Computed values

Calculations on RuIrCuAl (P4mm) with HISS+SOC yield a calculated electronic band gap of 0.0 eV.
Calculations on the (001) BaRh4Sn6 surface (I-42m, No. 121) (14.4 Å thick film) with r2SCAN meta-GGA yield a surface energy of 0.9 J/m^2.
When TlCl (Pm-3m) is measured, the formation enthalpy is -204.1 kJ/mol (298 K). With SCAN, we obtain for TlCl (Fm-3m) (remark: doubtful: it includes the strain energy of another functional's geometry) an enthalpy of formation of -1.1 eV per atom.
With PET-OMAD-S+D3(BJ) (machine-learned potential), we obtain for Ga2Se5 (C2/m) a V/N of 22 Å3/atom.
Calculations on Va_Hf[0] (site 2 of 2) in Hf2ZrN2 (R3m, No. 160) (35-atom supercell, referenced to the pure elements) with DFT (PBEsol) yield a formation enthalpy of 3.4 eV.
Calculations on As_O (site 1 of 3) in Ca2Al2O5 (Ima2, No. 46) (with 5% arsenic) with r2SCAN+rVV10 yield a M_tot per cell of 1 μ_B and a largest atomic spin magnetic moment of 0.405 μ_B.
Calculations on the (10-10) MgScNi surface (P-62m, No. 189) (18.2 Å thick film) with HSE06 hybrid DFT (remark: doubtful: it includes the strain energy of another functional's geometry) yield a surface energy of 1.2 J/m^2.
Calculations on the (010) ScPb2BiO6 surface (P21/c, No. 14) (5.8 Å thick film) with HISS+SOC yield a calculated electronic band gap of 3.3 eV.
Calculations on the (111) L12 Pd3Ag surface (4.5 Å thick film) with vdW-DF-cx (remark: doubtful) yield a density of states within about 0.2 eV of the Fermi energy of 1.492 states/eV per atom.
Calculations on TaW5Mo4 (P4/mmm) with rev-vdW-DF2 (remark: doubtful) yield a density of states within about 0.2 eV of the Fermi energy of 0.578 states/eV per atom.
With HSE06 hybrid DFT, we obtain for the (100) Nb2Si surface (I4/mcm, No. 140) (9.2 Å thick film) a workfunction of 3.4 eV.
Calculations on FeNi5 (P4/mmm, No. 123) with DFT (PBEsol) yield a C13 of 177.6 GPa, a C33 of 322.2 GPa, a C44 of 145.9 GPa, a largest atomic spin magnetic moment of 2.557 μ_B, a ν (Hill average) of 0.295 and an isotropic aggregate VP of 6.253 km s⁻¹.
Calculations on the (001) surface of AuInTe2 (I-42m) (6.9 Å film) with HSEsol yield a calculated minimum direct energy gap of 2.408 eV.
Calculations on Au substituting for Ag in AgCuCdGeSe4 (I-4) (1 in 4) with r2SCAN0 yield a calculated largest spacing between adjacent energy levels near the Fermi level of 1.646 eV and a calculated energy of the lowest unoccupied state relative to the highest occupied state of 1.646 eV.
With r2SCAN meta-GGA, we obtain for Ga_i[0] in In3GaP3Sb (Amm2, No. 38) (32-atom simulation cell) a calculated largest spacing between adjacent energy levels near the Fermi level of 0.282 eV and a calculated energy of the lowest unoccupied state relative to the highest occupied state of 0.000 eV.
With DFT (PBEsol), we obtain for Pb_Ga in Au3Ag3Ga (P63/m, No. 176) (1 in every 4 substituted) a density of states within about 0.4 eV of the Fermi energy of 0.289 states/eV per atom.
With r2SCAN meta-GGA, we obtain for Pt substituting for Co (next to 6 Fe and 2 Mn) in MnFe5Co6 (C2/m) (1 in 12) a density of states within about 0.4 eV of the Fermi energy of 0.371 states/eV per atom, a spin polarisation of the electronic states near the Fermi level of -23.22 %, a M_tot per cell of 57.65 μ_B and a largest atomic spin magnetic moment of 3.560 μ_B.
With HSE06 hybrid DFT, we obtain for the (101) Ta5VMo4 surface (P4/mmm, No. 123) (9.4 Å thick film) a workfunction of 3.8 eV.
With r2SCAN meta-GGA, we obtain for the (101) BaGd2PdO5 surface (P4/mbm, No. 127) (6.5 Å thick film) a magnetic moment per atom of 1.6 μB per atom.
Calculations on the (001) surface of ZrIr2Si (Cmcm) (3.4 Å film) with r2SCAN+SOC yield a density of states within about 0.2 eV of the Fermi energy of 1.206 states/eV per atom.
With HSE06 hybrid DFT, we obtain for the (110) surface of V3PdCu (I4mm) (6.4 Å film) (remark: doubtful: it includes the strain energy of another functional's geometry) a surface energy of 2.3 J/m^2.
Calculations on Cd substituting for Cu in BaCuBi (P-6m2) (1 in 8) with vdW-DF2 yield a density of states within about 0.4 eV of the Fermi energy of 0.365 states/eV per atom.
With MVS, we obtain for Pt_Zn in ZnSiO3 ilmenite (with 25% platinum) a calculated largest spacing between adjacent energy levels near the Fermi level of 2.387 eV and a calculated energy of the lowest unoccupied state relative to the highest occupied state of 2.387 eV.
With DFT (PBEsol), we obtain for the (110) PuIn surface (P4/mmm, No. 123) (11.0 Å thick film) a surface energy of 1.1 J/m^2.